DFT results

r2SCAN+D4 gives a free-standing 2D crystal of BiSb3Te6 (Pm) (1L) an electron affinity of 4.11 eV.